When the dissociation of adsorbed CHCN into adsorbed CH and CN on Ni/Si-terminated NiSi(010) (lattice parameters b < a < c) is calculated with r2SCAN+rVV10//rev-vdW-DF2 (remark: not checked against measurements), the ΔE_rxn (species adsorbed separately) is -0.22 eV. When a Hf atom (bonded to 7 O at 2.02 to 2.32 Å; bonded to the added O; 3.0 Å into the monoclinic HfO2(001) from the electrode's outer plane) at interstitial O (1.9 Å into the monoclinic HfO2(001) from the electrode's outer plane) in a stack of monoclinic HfO2(001) between Ti3AlC(001) electrodes is calculated with r2SCAN meta-GGA (remark: one small model of the interface; the stack's own moments are left out), the hafnium net charge from Bader partitioning of the ground-state density is 2.72 e and the electron accumulation on the atom upon its core ionization, counted over bands within approx. 1 eV of the Fermi level is 0.67. When the reaction ScCp3* → Sc(cyclo[CCHCHCHCH])Cp2* + H* on Al/Sc-terminated Al3Sc(111) precovered with 2.5 CH3CH(CH2)CH3 per nm² (periodic surface cell of 2.03 square nanometres) is calculated with optB88-vdW//rev-vdW-DF2 (remark: the same calculation in rev-vdW-DF2 missed its lab check on clean surfaces' barriers; any barrier to entering the layer is left out), the transition-state energy relative to the gas-phase reactant is -1.31 eV. We ran B3LYP-D4/C-PCM with no outer waters on [Co(C2O4)(OH)(H2O)3] in aqueous solution (octahedral, singlet, ligand bound by 2 carboxyl O; ligand, in any protonation state: oxalate) and found that its shortest Co–O(carboxyl) bond length is 1.879 Å, its d_max(Co–O_carboxyl) is 1.884 Å, its Co–O distance to the hydroxido ligand is 1.844 Å, its shortest bond distance between cobalt and an aqua ligand is 1.961 Å and its d_max(Co–OH2) is 1.997 Å. We ran r2SCAN+rVV10 on a gain peak (mostly the umbrella of CH3 bonded to Si) in the infrared difference spectrum (after less before, reacting groups only, field normal to the surface, 20 cm-1 line width) of the step SiH3CH3(g) → SiH3* + CH3* (at the two atoms of one dimer (bare Si and bare Si)) on otherwise hydrogen-saturated 2×1 silicon (001) surface (slab model with a cell area of 2.4 nm²) (remark: the product may have lower forms) and found that its vibrational frequency in the harmonic approximation is 1256 cm⁻¹. We ran optB86b-vdW on r2SCAN geometries on a Mn atom occupying an Ir lattice site in IrSi [Pnma, no. 62] (chemical-potential range limited by precipitation of the pure elements or by vacancies forming spontaneously, without other compounds as competing phases) (remark: not checked against measurements) and found that its solution energy of Mn under Ir-rich conditions, relative to bulk Mn is 0.57 eV and its solution energy of Mn under Si-rich conditions, relative to bulk Mn is -0.72 eV. We ran DD-PBE0 on HSE06 geometries on the W-O pair (W_Hf–O_i) in ordered Hf0.5Zr0.5O2 [Pc, no. 7] (polar orthorhombic phase, Hf and Zr in alternate (001) planes, charge -2, spin 1, about C1 symmetry, nucleus: Hf with 7 O at 2.04 to 2.25 Å, 3.59 Å from the atom with the most spin) and found that its site spin magnetisation (Voronoi-cell integration) is 0.003 electrons. We ran DFT (PBEsol) on polar orthorhombic HfO2 (space group Pca2_1) with 3.12% of the cations replaced by Al and 3.12% by V (stress-free cell, one SQS of composition Hf30AlVO64, uniform +P to -P reversal, polar ↔ spacer layers) (remark: the same calculation in r2SCAN+rVV10 missed its lab check; real films switch at far lower fields) and found that its intrinsic coercive field for forward switching, from the steepest slope of the energy path is 11.2 MV/cm and its intrinsic coercive field from the maximum slope of the switching path, backward is 10.6 MV/cm. When an In atom (bonded to 6 O; 3.56 Å from the defect) at interstitial H (charge -1; as H on metal; nearest metals In at 1.8 Å, Zn at 2.7 Å, In at 2.9 Å, In at 3.3 Å and Ga at 3.3 Å) in In-Ga-Zn oxide (amorphous, 10:1:1 metal atomic ratio) is calculated with r2SCAN meta-GGA (remark: such values missed their lab check, which had only other elements; a learned potential made the glass; the structure isn't a minimum in HSE06; usually not the lowest form at this charge), the ¹¹⁵In NQCC (C_Q) is -232 MHz and the asymmetry η_Q of the quadrupole coupling tensor is 0.49. We ran r2SCAN+rVV10 on the reaction O-Si(NCO)3* + H2O → O-Si(NCO)2(OH)* + HNCO (co-reactant's ligand exchange; following O-H* + Si(NCO)4 → O-Si(NCO)3* + HNCO; the grafted Si is bonded to one O of the surface) on amorphous SiO2 with 4.1 OH per nm² (1.45 nm² cell) (remark: one patch of a glass that a learned potential made; charges from the smooth valence density) and found that its Bader charge on the reacting Si atom in the transition state is 3.21 e and its Bader charge on the reacting N atom in the transition state is -1.62 e. When an O atom (bonded to 1 Ga and 3 Zn; to 1 Ga and 2 Zn without the defect; 3.02 Å from the defect) at an O vacancy holding two H (charge 0; as two H on metals; the missing O was bonded to 2 Ga and 1 Zn; nearest metals Ga at 1.7 Å, Ga at 2.9 Å, Ga at 3.1 Å, Zn at 3.6 Å and Ga at 3.7 Å) in amorphous ternary oxide containing gallium and zinc in a mole ratio of 1 to 1 is calculated with LAK on r2SCAN geometries (remark: such values missed their lab check; a learned potential made the glass; includes a lasting rearrangement of the glass), the NQCC C_Q for ¹⁷O is 2.96 MHz. When a bilayer of GaSe-type Ga2SSe (Se-Ga-Ga-S from the bottom) on GaSe-type Ga2SSe (S-Ga-Ga-Se from the bottom) in AbbA AbbA stacking (stacking listed bottom to top, anions in uppercase) is calculated with r2SCAN+rVV10 (remark: not checked against measurements), the E_rel (reference: AbbA BccB stacking) is 60.72 meV per unit cell and the vertical distance between the nearest atomic planes of adjacent layers is 3.940 Å. When interstitial O near the interface of amorphous HfO2 on amorphous In2O3 (2.9 Å into the amorphous In2O3 from interface 2, bonded to 1 Hf + 2 In at charge +1, bonded to 4 In at charge -2) is calculated with r2SCAN meta-GGA (remark: one site in one model; one charge is only metastable; the glass itself may hold the carrier; the defect moves or rebonds away from this site; not converged with the cell's size; the same calculation in HSE06 missed its lab check), the defect level (0/-2) above E_V of a-In2O3 is 1.28 eV. When an ordered monolayer of the alkyne C8H6 (R-C≡CH → RCC* + ½ H2, R = phenyl) on bare Rh(111) (4.02 molecules per nm², 2 per cell) is calculated with rev-vdW-DF2, the average number of molecule–surface bonds is 5 per molecule and the average C(molecule)–Rh(surface) bond distance is 2.06 Å. We ran rev-vdW-DF2 on N2H4 adsorbed on Ru(10-15) precovered with 8.9 O per nm² (1.35 nm² cell) (remark: the layer rearranges into a higher form than its reference, and a lower one may exist; the search may have missed a lower arrangement of the layer) and found that its shortest adsorbate-to-substrate N–Ru bond distance is 2.16 Å, its d_max(N-H) within the adsorbate is 1.06 Å and its length of the N–N bond in the adsorbed state is 1.46 Å. When the SiBr2Cl2* → SiBr2Cl* + Cl* elementary reaction on Si-terminated ZrSi2 ((021) facet, axes c < a < b) is calculated with RPBE//rev-vdW-DF2 (remark: DFT didn't follow the whole path; the reactant is unbound in this method, so this means little), the activation energy from the adsorbed reactant is 0.53 eV. We ran transition-state theory on HSE06-D3(BJ)//r2SCAN+rVV10 with a ωB97M-V cluster correction on the etch step (*Ge)SiHCl2 + H2O(g) → *GeH + SiHCl2(OH)(g) (H2O breaking the last Si-Ge back bond) on Ge(111) surface with each topmost Ge atom bonded to one H atom (lateral cell size: 1.25 nm²) (remark: r2SCAN+rVV10 missed its lab check on barriers) and found that its log10(r/s⁻¹) for barrier crossing per vacant site from the gas at 1 Torr and 25 °C is -19.3, its log10(r/s⁻¹) for barrier crossing per vacant site from the gas at 1 Torr and 250 °C is -10.1, its log10(r/s⁻¹) for barrier crossing per vacant site from the gas at 1 Torr and 600 °C is -5.2 and its common logarithm of the rate coefficient in s⁻¹ for crossing the barrier from the adsorbed state at 25 °C is -12.9. When a Ga atom (neighbours O at 1.79, 1.81, 1.84 and 1.88 Å; nearest metal Ga at 2.71 Å) in amorphous ternary oxide containing gallium and zinc in a mole ratio of 5 to 1 (quenched, defect-free, sample ID 8) is calculated with r2SCAN ΔSCF (remark: not checked against measurements; a learned potential made the glass), the Ga 2p XPS binding energy shift vs. the mean over Ga atoms in the defect-free film is -0.38 eV. We ran TASK on interstitial O near the interface of SiO2 on the polar faces of GaN (3.0 Å into the GaN from interface 1, the Ga face, (0001), of GaN against SiO2, bonded to 4 Ga at charge +2, bonded to 3 Ga + 1 N at charge 0) (remark: one site in one model; includes a wider rearrangement of the stack; the defect moves or rebonds away from this site; the same calculation in HSE06 missed its lab check) and found that its defect effective U parameter centered on charge state +1 is 1.16 eV. When a neutral S atom on Si's site in clean Si(001)-2×1, strained by +3.0% in its plane (2.51 nm² cell) is calculated with rev-vdW-DF2//r2SCAN+rVV10 (remark: r2SCAN+rVV10 missed its lab check; a bare dimer is flat rather than buckled in some state; includes a rearrangement of the surface; on this stretched face a flat dimer may be lower; the dopant has lost some of that site's bonds; the reference's carrier lies at the surface, so it depends on that one's depth), the ΔE(9→2), negative when favorable is -1.12 eV, the segregation energy from the ninth to the third atomic layer (between the dimer rows), negative if favourable is -0.13 eV and the E_seg(9→4), site below a dimer row, negative = favourable is -1.70 eV. We ran r2SCAN ΔSCF on r2SCAN+rVV10 geometries on an O atom (bonded to H and O, and to Hf of the surface) of intact adsorbed H2O2 on HfO2(001) (monoclinic, clean surface) (surface coverage 0.95 nm⁻²) (remark: its lab check passed, but had no case like this; the surface is metastable, as it has a lower form; at best metastable, as a reacted form is lower; a bond of the surface opens) and found that its initial-state contribution to the O 1s core-level shift relative to the substrate peak is 3.75 eV. We ran LAK on r2SCAN geometries on a Ga atom (bonded to 4 O; to 5 O without the defect; 2.53 Å from the defect) at an O vacancy (charge +2; the missing O was bonded to 3 Ga; nearest metals Ga at 1.8 Å, Ga at 2.3 Å, Ga at 2.4 Å, Ga at 2.5 Å and In at 3.5 Å) in amorphous In-Ga oxide (In:Ga = 1:5) (remark: such values missed their lab check; a learned potential made the glass) and found that its ⁷¹Ga quadrupolar coupling constant C_Q is -15.2 MHz. We ran DFT (PBEsol) on antipolar o-ZrO2 (Pbca) with uncompensated V_O on 1.56% of O sites (epitaxially constrained to the polar phase's -2% biaxially strained (001) plane, in its own most stable orientation, Zr32O63 cell) (remark: not checked against measurements) and found that its min(a_pc, b_pc, c_pc) is 4.950 Å, its pseudocubic lattice parameter b_pc, with a_pc ≤ b_pc ≤ c_pc is 5.150 Å and its pseudocubic long-axis length is 5.250 Å. We ran r2SCAN meta-GGA on Ir at the bcc Mo Σ13 (510)[001] symmetric tilt boundary (0.76 nm² per solute atom) (remark: only its sign was checked against measurements) and found that its Δ(2γ_int) per solute atom in the Rice-Wang model, solute at its most stable site on either fracture surface (negative = embrittling) is -0.48 eV and its change in work of separation per area, solute in the most favourable surface site on either side of the fracture is -0.10 J m-2.